| crystal | symmetry | functional | result |
|---|---|---|---|
| PtPdScY | F-43m | r2SCAN | ε2^inter(0.5 eV) 64; ε2^inter(0.75 eV) 18; ε2^inter(1 eV) 11; ε2^inter(1.25 eV) 10; ε2^inter(1.5 eV) 9.1; ε2^inter(2 eV) 8.7 |
| Ga3InAg4 | Imm2 | r2SCAN | ε2^inter(3 eV) 8.2; ε2^inter(5 eV) 2.9 |
| ZnCuSe2 | P3m1 | r2SCAN | ε2^inter(0.5 eV) 15; ε2^inter(0.75 eV) 18; ε2^inter(1 eV) 18; ε2^inter(1.25 eV) 7.1; ε2^inter(1.5 eV) 2.0; ε2^inter(2 eV) 0.93 |
| CaY2Si2 | P4/mbm | r2SCAN | ε2^inter(0.5 eV) 14; ε2^inter(0.75 eV) 13; ε2^inter(1 eV) 15; ε2^inter(1.25 eV) 18; ε2^inter(1.5 eV) 21; ε2^inter(2 eV) 17 |
| In3Gd | Pm-3m | r2SCAN | ε2^inter(3 eV) 10; ε2^inter(5 eV) 7.7 |
| YTa2Fe2 | I4/mmm | r2SCAN | ε2^inter(3 eV) 19; ε2^inter(5 eV) 11 |
| In8CuSc2 | P4/mmm | r2SCAN | ε2^inter(0.5 eV) 116; ε2^inter(0.75 eV) 60; ε2^inter(1 eV) 51; ε2^inter(1.25 eV) 38; ε2^inter(1.5 eV) 35; ε2^inter(2 eV) 28 |
| La4AsPTe2 | P2/m | r²SCAN+rVV10 | ε2^inter(3 eV) 5.6; ε2^inter(5 eV) 8.7 |
| In7Al | Fm-3m | r2SCAN | ε2^inter(3 eV) 3.4; ε2^inter(5 eV) 0.72 |
| AuSbO3 | C2/m | r2SCAN | ε2^inter(0.5 eV) 0.46; ε2^inter(0.75 eV) 0.22; ε2^inter(1 eV) 0.15; ε2^inter(1.25 eV) 0.12; ε2^inter(1.5 eV) 0.10; ε2^inter(2 eV) 0.12 |
| La2Au4ZnGa3 | P-4m2 | r2SCAN | ε2^inter(3 eV) 8.4; ε2^inter(5 eV) 7.8 |
| Ca7Mg | I4/mmm | r2SCAN | ε2^inter(0.5 eV) 52; ε2^inter(0.75 eV) 23; ε2^inter(1 eV) 16; ε2^inter(1.25 eV) 15; ε2^inter(1.5 eV) 9.5; ε2^inter(2 eV) 3.8 |
| La4RhPt | P21/m | r2SCAN | ε2^inter(3 eV) 10; ε2^inter(5 eV) 8.1 |
| CuIr3Mg4 | I4/mmm | r2SCAN | ε2^inter(0.5 eV) 73; ε2^inter(0.75 eV) 59; ε2^inter(1 eV) 34; ε2^inter(1.25 eV) 28; ε2^inter(1.5 eV) 25; ε2^inter(2 eV) 14 |
| NdCo2Si2 | I4/mmm | r2SCAN | ε2^inter(0.5 eV) 47; ε2^inter(0.75 eV) 35; ε2^inter(1 eV) 25; ε2^inter(1.25 eV) 17; ε2^inter(1.5 eV) 15; ε2^inter(2 eV) 12 |
| Ga9AgSc2 | P4/mmm | r2SCAN | ε2^inter(3 eV) 13; ε2^inter(5 eV) 6.2 |
| La2AuTe | Cmcm | r²SCAN+rVV10 | ε2^inter(3 eV) 5.0; ε2^inter(5 eV) 8.7 |
| Ga2Ni7Ge2 | P-6m2 | r2SCAN | ε2^inter(3 eV) 9.3; ε2^inter(5 eV) 10 |
| Ag3IrBr8 | R-3m | r²SCAN+rVV10 | ε2^inter(0.5 eV) 6.2; ε2^inter(0.75 eV) 3.7; ε2^inter(1 eV) 1.9; ε2^inter(1.25 eV) 1.9; ε2^inter(1.5 eV) 1.3; ε2^inter(2 eV) 1.3 |
| InCu2Pd3 | Cmmm | r2SCAN | ε2^inter(3 eV) 9.0; ε2^inter(5 eV) 5.4 |
| Ir2Hf3Sc | Pmc2_1 | r2SCAN | ε2^inter(0.5 eV) 47; ε2^inter(0.75 eV) 27; ε2^inter(1 eV) 22; ε2^inter(1.25 eV) 20; ε2^inter(1.5 eV) 18; ε2^inter(2 eV) 18 |
| Ga2Pd8Se | C2/m | r2SCAN | ε2^inter(3 eV) 13; ε2^inter(5 eV) 5.7 |
| SnYGe2 | P4/mmm | r2SCAN | ε2^inter(3 eV) 14; ε2^inter(5 eV) 6.5 |
| NiMo3B3 | Cmcm | r2SCAN | ε2^inter(0.5 eV) 66; ε2^inter(0.75 eV) 59; ε2^inter(1 eV) 46; ε2^inter(1.25 eV) 37; ε2^inter(1.5 eV) 32; ε2^inter(2 eV) 29 |
| SnAl3Ca4 | Pmm2 | r2SCAN | ε2^inter(3 eV) 9.1; ε2^inter(5 eV) 5.9 |
| Ni5AuAl6 | Cmmm | r2SCAN | ε2^inter(3 eV) 9.8; ε2^inter(5 eV) 8.9 |
| ZnPt3Fe2 | P4/mmm | r2SCAN | ε2^inter(3 eV) 16; ε2^inter(5 eV) 6.6 |
| Y6SbP3Se2 | C2/m | r2SCAN | ε2^inter(0.5 eV) 3.9; ε2^inter(0.75 eV) 1.5; ε2^inter(1 eV) 1.4; ε2^inter(1.25 eV) 2.6; ε2^inter(1.5 eV) 2.7; ε2^inter(2 eV) 4.7 |
| Zn7Ag2Y3 | R-3m | r2SCAN | ε2^inter(3 eV) 9.5; ε2^inter(5 eV) 8.6 |
| NaPd3H2 | Cmmm | r2SCAN | ε2^inter(0.5 eV) 12; ε2^inter(0.75 eV) 15; ε2^inter(1 eV) 16; ε2^inter(1.25 eV) 17; ε2^inter(1.5 eV) 16; ε2^inter(2 eV) 14 |
| AlGaNb2 | P2_1/m | r2SCAN | ε2^inter(3 eV) 16; ε2^inter(5 eV) 7.2 |
| Ga6Ca5 | Cmmm | r2SCAN | ε2^inter(0.5 eV) 17; ε2^inter(0.75 eV) 18; ε2^inter(1 eV) 17; ε2^inter(1.25 eV) 16; ε2^inter(1.5 eV) 22; ε2^inter(2 eV) 15 |